Simulation summary

interstitial Si near the interface of SiO2 on Si(001) (model 3), 2.3 Å into the amorphous SiO2 from interface 1, bonded to 2 O + 2 Si at charge +2, bonded to 3 Si at charge -2, Fermi level at the VBM of Si, against Si
functional: r2SCAN
remark: one site in one model; its depth differs with its charge; not checked against measurements
E^f (q = -1): 2.70 eV
E^f (q = -2): 4.63 eV

F on O's site in amorphous In-Ga oxide (In:Ga = 1:1), mean over 3 sites with 2 In + 1 Ga around the defect's anion, Fermi level at the conduction band minimum, against ½F2 and ½O2
functional: HSE06
remark: a learned potential made the glass; not checked against measurements; some sites trap no further electrons
defect formation energy E^f[X^q] for q = +1: -0.77 eV

interstitial O near the interface of amorphous HfO2 on amorphous Al2O3, 1.7 Å into the amorphous Al2O3 from interface 1, bonded to 2 Al + 1 Hf at charge +2, bonded to 3 Al at charge -2, Fermi level at the VBM of amorphous HfO2, against O2 molecules
functional: HISS
remark: one site in one model; not checked against measurements
E^f (q = 0): 0.77 eV

interstitial oxygen in amorphous indium gallium zinc oxide (In:Ga:Zn = 2:1:2), at a site where it rests at charge 0 as a peroxide ion, with O bonded to Zn at 2.00 Å, In at 2.14 Å, and O bonded to Zn at 1.93 Å, In at 2.27 Å, Fermi level at the conduction band minimum, against ½O2
functional: HSE06 (relaxed in HSE06)
remark: a learned potential made the glass; not checked against measurements, and a related check on crystals missed; one site in one model; includes a lasting rearrangement of the glass
defect formation energy E^f[X^q] for q = -2: -0.11 eV